Computed values

formula & symmetry & theory & width of hyperbolic range [eV] & mean interband ε2 from 800 to 2500 nm \\
\hline
PdPtAl$_2$ & P2$_1$, monoclinic & r2SCAN & 0.00 & 29 \\